Simulation summary

crystal  method  Si-Cl distance in the transition state (breaking bond) [Å]  magnitude of the transition state's imaginary frequency (rigid slab) [cm-1]  net Bader charge on the adsorbate in the transition state [e]  zero-point correction to the forward barrier [eV]
NiSi(010) surface step SiCl2F(ad) → SiClF(ad) + Cl(ad) (Ni/Si-terminated, cell edges b < a < c)  rev-vdW-DF2  2.72  78  -0.66  -0.02
formation of cyclo[CH(SiCl2)CHCHCHCH]* and Cl* from cyclo[CH(SiCl3)CHCHCHCH]* on the Si termination of tetragonal MoSi2(112)  rev-vdW-DF2  2.53  162  -0.80  -0.06